Simulation summary

DFT-PBEsol run on Mg7S2Se3Te2 (space group R3m), +2% biaxial strain in the (0001) plane finished: out-of-plane strain ε⊥ for the (0001) orientation = -1.605 %
r2SCAN+D3(BJ) run on Zr3S3Se2Te (space group P3m1), -2.4% biaxial strain in the (0001) plane finished: out-of-plane strain ε⊥ for the (0001) orientation = 1.220 %
DFT-r2SCAN run on Sn2SeS3 (space group R-3m), +2.4% biaxial strain in the (0001) plane finished: out-of-plane strain ε⊥ for the (0001) orientation = -1.063 %
DFT-r2SCAN run on InGa4Sb5 (space group R3m), +1.2% biaxial strain in the (0001) plane finished: out-of-plane strain ε⊥ for the (0001) orientation = -0.552 %
DFT-r2SCAN run on CuPt-ordered GaP0.5As0.5 (space group R3m), ε_biax = +0.5% in the (0001) plane finished: out-of-plane strain ε⊥ for the (0001) orientation = -0.210 %
DFT-r2SCAN run on ordered In0.8Ga0.2P0.4Sb0.6 (space group R3m), ε_biax = +0.8% in the (0001) plane finished: out-of-plane strain ε⊥ for the (0001) orientation = -0.433 %
DFT-r2SCAN run on Au2CrO2 (space group P-3m1), ε_biax = -0.5% in the (0001) plane finished: out-of-plane strain ε⊥ for the (0001) orientation = 0.350 %
r2SCAN+D3(BJ) run on ZrSn2Se4Te2 (space group P3m1), ε_biax = -0.75% in the (0001) plane finished: out-of-plane strain ε⊥ for the (0001) orientation = 0.617 %
DFT-r2SCAN run on ZrSiC2 (space group P3m1), ε_biax = +1.2% in the (0001) plane finished: out-of-plane strain ε⊥ for the (0001) orientation = -1.239 %
DFT-r2SCAN run on NaLi2BiBr6 (space group R-3), ε_biax = +2.25% in the (0001) plane finished: out-of-plane strain ε⊥ for the (0001) orientation = -2.003 %
r2SCAN+D3(BJ) run on TaWS2Se2 (space group P3m1), +3% biaxial strain in the (0001) plane finished: out-of-plane strain ε⊥ for the (0001) orientation = -0.943 %
DFT-r2SCAN run on Ga5Al2P3Sb4 (space group R3m), ε_biax = +3% in the (0001) plane finished: out-of-plane strain ε⊥ for the (0001) orientation = -1.291 %
DFT-HSE06 run on NaHf2N3 (space group P-3m1), ε_biax = +0.5% in the (0001) plane finished: out-of-plane strain ε⊥ for the (0001) orientation = -0.167 %
r2SCAN+D3(BJ) run on HfPt4Se9Te (space group P3m1), ε_biax = +0.8% in the (0001) plane finished: out-of-plane strain ε⊥ for the (0001) orientation = -1.373 %
DFT-r2SCAN run on In6NP2As3 (space group P3m1), ε_biax = -2% in the (0001) plane finished: out-of-plane strain ε⊥ for the (0001) orientation = 1.205 %
r2SCAN+D3(BJ) run on 3R-niobium(IV) sulfide, ε_biax = +1% in the (0001) plane finished: out-of-plane strain ε⊥ for the (0001) orientation = -0.306 %